CH₃C* dissociation into CH₂C* and H* on the Si-terminated C49-TiSi₂(021) surface (a < c < b) | r²SCAN+rVV10//rev-vdW-DF2 (remark: the same calculation in rev-vdW-DF2 missed its lab check) | intrinsic activation energy of the surface step, from the adsorbed reactant: 1.19 eV
gas-phase reaction SnMe4 + H2S → SnMe3(SH) + CH4 | transition-state theory on r²SCAN-D4//PBE0-D3(BJ) (remark: not checked against measurements; the barrier from the reactants' complex may be much higher) | base-10 logarithm of the per-molecule reaction rate in s⁻¹ at 200 °C and p(co-reactant) = 100 Pa: -10.6 | base-10 logarithm of the per-molecule reaction rate in s⁻¹ at 300 °C and p(co-reactant) = 100 Pa: -8.1 | base-10 logarithm of the per-molecule reaction rate in s⁻¹ at 400 °C and p(co-reactant) = 100 Pa: -6.3
gas-phase protolysis Ir(MeCp)(cod) + HCl → Ir(cod)Cl + MeCpH, MeCpH: 1-methylcyclopentadiene, cod: 1,5-cyclooctadiene | transition-state theory with Eckart tunneling on PBE0-D3(BJ)//ωB97X-D3(BJ) (remark: the same calculation in ωB97M-V missed its lab check on rates) | log₁₀[k∞(100 °C)/(cm³ molec⁻¹ s⁻¹)]: -26.5 | log₁₀[k∞(200 °C)/(cm³ molec⁻¹ s⁻¹)]: -23.8 | log₁₀[k∞(300 °C)/(cm³ molec⁻¹ s⁻¹)]: -22.0 | log₁₀[k∞(400 °C)/(cm³ molec⁻¹ s⁻¹)]: -20.8
wurtzite CoO(0001) with 5.7 bridging OH per nm² (a model of native cobalt oxide), reaction [C4H9S]* + HfCl4 → Cl* + [C4H9S]HfCl3 at a full inhibitor layer of butanethiol (bound by BuSH + OH* → C4H9S* + H2O; 5.7 per nm²), 1.40 nm² cell, gas at 10 Pa | transition-state theory on optB88-vdW//r²SCAN+rVV10 (remark: not checked against measurements; from a constrained structure, not a true saddle; the final products' energy is unknown; this method nearly closes the oxide's gap; with estimated vibrations) | log10(net TOF / s⁻¹) at 150 °C, without competing reactions: -36.6 | log10(net TOF / s⁻¹) at 250 °C, without competing reactions: -29.8 | log10(net TOF / s⁻¹) at 350 °C, without competing reactions: -25.2
hexagonal trititanium aluminide [#194], randomly located titanium vacancy defects (V_Ti), 6.2 per 100 lattice sites, or 8% of the Ti sites | DFT (PBEsol) | root mean square deviation (RMSD) of atomic positions from the lattice sites: 0.10 Å | largest principal strain against the perfect crystal at equal volume (in any cell, uncertain by up to 2 points): 1.1 %
rhombohedral aluminium oxide [#167], corundum-type structure, in biaxial tension in (11-20), equal strains in the plane, free along its normal | DFT (PBEsol) (remark: not checked against measurements; in r2SCAN an instability sets in before the peak) | ideal biaxial strength (first maximum of the true stress): 31.7 GPa | in-plane equibiaxial strain ΔL/L0 at the stress peak: 12 %
MgO [Fm-3m], vacancy of Mg next to interstitial H, charge +1, spin 1, about Cs symmetry, nucleus: Mg with 6 O at 2.00 to 2.23 Å, 4.81 Å from the atom with the most spin | DD-PBE0 on HSE06 geometries (remark: HSE06, which gave the structure, may spread the hole too far; the isotropic part lacks core polarization) | ²⁵Mg Fermi contact term a_iso: 2.91 MHz | anisotropic ²⁵Mg hyperfine coupling constant b (A∥ = a + 2b): -0.44 MHz
α-cristobalite SiO₂(101) with single silanols (one OH per surface Si) at 4.9 per nm², reaction O-AlMe2* + H → O-AlMe(CH2)* + H2 (hydrogen abstraction by a radical; following O-H* + AlMe3 → O-AlMe2* + CH4; the grafted Al is bonded to one O and one OH of the surface), 1.63 nm² cell | transition-state theory on RPBE//r²SCAN+rVV10 (remark: not checked against measurements) | common logarithm of the barrier-crossing frequency per free site, in s⁻¹, from the gas at 1 Torr and 100 °C: 3.1 | common logarithm of the barrier-crossing frequency per free site, in s⁻¹, from the gas at 1 Torr and 200 °C: 3.6 | common logarithm of the barrier-crossing frequency per free site, in s⁻¹, from the gas at 1 Torr and 300 °C: 3.9 | common logarithm of the barrier-crossing frequency per free site, in s⁻¹, from the gas at 1 Torr and 400 °C: 4.1
amorphous SiC:H with a hydrogen content of 42 at.% (simulation cell Si₄₀C₄₄H₆₀), reaction Si-H + NH3 → Si-NH2 + H2 of one molecule with one Si-H bond, at one 1.49 Å bond picked as typical, with the attacked Si bonded to 2 H and 2 C, and the leaving H to 1 Si, in the product | r²SCAN+rVV10 (remark: the glass is a bond-switching model) | distance of the molecule's nitrogen atom from the attacked silicon atom: 1.72 Å
pristine TiN (100) facet, surface N atom (bonded to 5 Ti, and to Hf of the adsorbate; level with the adsorbate-free surface's top heavy atom) beside intact adsorbed Hf(OMe)4, coverage 0.86 per nm² | PBEsol ΔSCF on r²SCAN+rVV10 geometries (remark: its lab check passed, but had no case like this) | EB(N 1s) (EF = 0, calibrated to one experimental line): 397.81 eV | N 1s BE shift from the substrate signal: 0.38 eV
HCN on Si-terminated TaSi₂(101̄2) | rev-vdW-DF2 | ΔE_ZPE,ads: 0.09 eV | q_ads (Bader): -2.23 e | ΔΦ (after minus before adsorption) at one adsorbate per 1.53 nm²: -0.15 eV | highest-frequency harmonic mode of the adsorbate: 3013 cm⁻¹
aqueous-phase HF attack on a Ge(GeH₃)F₂–H cluster representing germanium with cleavage of the Ge–H bond, 3 further explicit waters, etchant at 1 mol/L, associative path | ωB97M-V/C-PCM//B3LYP-D4 (remark: this method missed its lab check; the change with temperature is unreliable; ωB97M-V's barriers for Ge and SiGe are far above those from measured etch rates) | per-bond log10 TST rate (rate in s⁻¹) for 1 M etchant at T = 80 °C: -6.0
bare monoclinic ZrO2(-111), surface O atom (bonded to O and 3 Zr; 2.5 Å below the adsorbate-free surface's top heavy atom; O-O 1.48 Å, O-Zr 2.21 to 2.28 Å) beside reacted F2 (split into 2 × F (on Zr)), coverage 0.75 per nm² | r²SCAN ΔSCF on r²SCAN+rVV10 geometries (remark: its lab check passed, but had no case like this; other products may be lower) | O 1s core-level shift excluding final-state screening, relative to the same line of the substrate: 2.39 eV
gas-phase reaction TiCl4 + Si(CH3)(OSiH3)3 → Ti(CH3)Cl3 + SiCl(OSiH3)3, second reactant: a molecular model of a methyl; surface modeled: a low-k organosilicate | transition-state theory with Eckart tunneling on PBE0-D3(BJ)//ωB97X-D3(BJ) (remark: not checked against measurements; another of the model's groups binds in the highest saddle, which may lie too low) | log₁₀[k∞(100 °C)/(cm³ molec⁻¹ s⁻¹)]: -39.1 | log₁₀[k∞(200 °C)/(cm³ molec⁻¹ s⁻¹)]: -34.3 | log₁₀[k∞(300 °C)/(cm³ molec⁻¹ s⁻¹)]: -31.1 | log₁₀[k∞(400 °C)/(cm³ molec⁻¹ s⁻¹)]: -28.9
diamond cubic elemental silicon [#227], Sc in an interstitial position, charge 0, spin 3/2, about Td symmetry, nucleus: Si with 4 Si at 2.34 to 2.45 Å and 1 Sc at 2.79 Å, 2.79 Å from the atom with the most spin, mean of 6 alike | HSE06 hybrid DFT (remark: the ground state is unsure; sensitive to the k-mesh) | net spin within the atom's Voronoi cell: 0.124 electrons | p-orbital spin population in the atom's PAW sphere: 0.026 electrons | d-projected spin magnetization within the atom's PAW sphere: 0.005 electrons
amorphous ternary oxide containing indium and zinc in a mole ratio of 1 to 3, Zn atom (bonded to 4 O; 2.97 Å from the defect) at an O vacancy holding two H (charge 0; as two H on metals; the missing O was bonded to 3 In and 1 Zn; nearest metals In at 2.1 Å, Zn at 2.1 Å, In at 2.2 Å, In at 2.6 Å and Zn at 2.9 Å) | r2SCAN meta-GGA (remark: not checked against measurements; a learned potential made the glass; with the core hole its sign may differ) | ΔEB(Zn 1s, initial state) with respect to the pristine-film Zn average: -0.01 eV | initial-state contribution to the Zn 1s binding energy shift, referenced to the same atom with no defect present: 0.02 eV